First-principles data

compound  symmetry  system  measured  theory  remark  bulk modulus [GPa]
Co4FeMn3  I4/mmm, #139  -  -  PBEsol  doubtful  219
rock salt BaO  Fm-3m, #225  -  bulk modulus = 74.06 GPa (298 K, isothermal)  LDA  -  85
HfRb2Cl4Br2  C2/m, #12  -  -  PET-OMat-S (machine-learned potential)  -  7
Ca6SO2I6  P-31m, #162  -  -  SevenNet-l3i5+D3(BJ) (machine-learned potential)  -  26
CuPdV3  I4mm, #107  -  -  PET-OMat-S (machine-learned potential)  -  176
Al2CaP2  P63/mmc, #194  -  -  MACE-MPA-0 (machine-learned potential)  -  70
Sc3MgC  Cmmm, #65  -  -  MACE-MPA-0 (machine-learned potential)  -  73
Al3Ga2PdMg3  P-62m, #189  -  -  r²SCAN  -  77
NiAuPd3Ag  P-6m2  -  -  PET-OMat-S (machine-learned potential)  -  141
Sr2NI  R-3m, #166  -  -  HSE06  -  45
BaAu2Si  P63/mmc  on the lattice of BaNi2Si  -  r²SCAN  -  173
SiSb  R3m, #160  -  -  r2SCAN+rVV10  -  30
Mn2Ru4SiGe  P4/mmm  on the lattice of Mn2Co4SiGe  -  PBEsol  -  490
Pt4W  I4/m, #87  -  -  EAM (force field)  -  222
Ni3Mo  P63/mmc, #194  -  -  HSE06  -  249
TiWO5  Pmc21  -  -  PET-OMAD-S (machine-learned potential)  -  44